Compound, Symmetry, Method, Largest longitudinal e [C/m²], Largest longitudinal d [pC/N], Largest shear d [pC/N], Size of hydrostatic d [pC/N], Largest longitudinal g [mV m/N], Largest thickness coupling k2 [%]
Ta2NiO6, "P321, #150", r2SCAN+U and HSE06, 0.06, 0.3, 6.0, 0.0, 1.5, 0.0
NaLiB4O7, Fdd2, r2SCAN, 0.35, 11.4, 15.8, 2.8, 186, 2.9
Sr3BaSb2O, "I4mm, #107", r2SCAN+rVV10 and r2SCAN, 1.00, 19.2, 19.7, 9.0, 116, 9.7
Ag2IF·H2O, "P2_1, #4", r2SCAN+rVV10 and r2SCAN, 0.23, 4.2, 8.5, 2.8, 49.9, 0.8
Zn2CdTe3, "Cc, #9", r2SCAN+rVV10 and r2SCAN, 0.01, 0.2, 0.5, 0.1, 2.6, 0.0
Ni2InSbO6, R3, r2SCAN+U and HSE06, 0.51, 2.6, 4.6, 1.1, 27.6, 0.9
BiMgBa2Sb, "Cmc2_1, #36", r2SCAN+rVV10 and r2SCAN, 0.54, 28.9, 39.6, 6.4, 184, 5.6
MoSr2BaN4, "Pmn2_1, #31", r2SCAN, 0.89, 41.3, 57.9, 8.2, 234, 7.7
Al2Ca4Si2O11, "C2, #5", r2SCAN, 0.39, 2.2, 4.6, 0.2, 13.6, 0.3
PrKSiSe4, "P2_1, #4", r2SCAN+rVV10 and r2SCAN, 0.54, 10.8, 12.8, 6.1, 98.9, 5.0
Al2MgTeSe3, "P1, #1", r2SCAN+rVV10 and r2SCAN, 0.23, 4.4, 8.6, 0.7, 61.6, 1.0
rhombohedral FeBiO3, "R3c, #161", PBEsol+U, 4.01, 48.0, 91.0, 22.5, 82.3, 22.3